Formula & Symmetry & Theory & a-axis length [Å] & Unit-cell parameter c [Å] \\
\hline
Mg$_{3}$Y$_{3}$Pt$_{2}$Al & P31m, no. 157 & r2SCAN & 7.484 & 4.080 \\